DFT results

[r2SCAN+U+rVV10] cubic Mg3NiO4 in Pm-3m: rigidity modulus = 131 GPa, E = 316 GPa
[DFT-r2SCAN] SrCa3O4 in R-3m: theoretical density = 3.87 g/cm3, decomposition energy (negative if stable) = 21 meV atom⁻¹, energy of cohesion = 5.56 eV per atom